{"formula": "rhombohedral Th₃N₄(0001)/hexagonal CaAgP(0001)", "xc": "r²SCAN+rVV10 with HSE06 band edges", "valence-band offset (Th₃N₄ minus CaAgP) [eV]": -2.25, "conduction-band offset (Th₃N₄ minus CaAgP) [eV]": -0.15}
{"formula": "rhombohedral ZnGeO₃(0001)/trigonal Ge₂As₂Te₅(0001)", "xc": "r²SCAN+rVV10 with HSE06 band edges", "valence-band offset (ZnGeO₃ minus Ge₂As₂Te₅) [eV]": -1.49, "conduction-band offset (ZnGeO₃ minus Ge₂As₂Te₅) [eV]": 2.52}
{"formula": "tetragonal BiOF(001)/orthorhombic Gd₃GaO₆(110)", "xc": "r²SCAN+rVV10 with HSE06 band edges", "remark": "4f levels left out", "valence-band offset (BiOF minus Gd₃GaO₆) [eV]": -1.06}
{"formula": "monoclinic HfSe₃(001)/zinc-blende BN(100)", "xc": "r²SCAN+rVV10 with HSE06 band edges", "valence-band offset (HfSe₃ minus BN) [eV]": 0.97, "conduction-band offset (HfSe₃ minus BN) [eV]": -4.00}
{"formula": "rhombohedral KSmS₂(0001)/monoclinic V₂O₅(001)", "xc": "r²SCAN+rVV10 with HSE06 band edges", "remark": "4f levels left out", "valence-band offset (KSmS₂ minus V₂O₅) [eV]": 2.20, "conduction-band offset (KSmS₂ minus V₂O₅) [eV]": 2.46}
{"formula": "cubic GaAs(110)/tetragonal AlInAs₂(100) [zincblende (110)]", "xc": "r²SCAN+rVV10 with dielectric-dependent hybrid r²SCAN band edges", "remark": "not checked against measurements", "valence-band offset (GaAs minus AlInAs₂) [eV]": 0.19, "conduction-band offset (GaAs minus AlInAs₂) [eV]": -0.05}
{"formula": "tetragonal SrO₂(001)/cubic GaAs(100)", "xc": "r²SCAN+rVV10 with HSE06 band edges", "valence-band offset (SrO₂ minus GaAs) [eV]": -2.50, "conduction-band offset (SrO₂ minus GaAs) [eV]": 0.90}
{"formula": "orthorhombic SrBi₂Ta₂O₉(100)/tetragonal ZnGa₂Se₄(100)", "xc": "r²SCAN+rVV10 with HSE06 band edges", "valence-band offset (SrBi₂Ta₂O₉ minus ZnGa₂Se₄) [eV]": -2.37, "conduction-band offset (SrBi₂Ta₂O₉ minus ZnGa₂Se₄) [eV]": -1.06}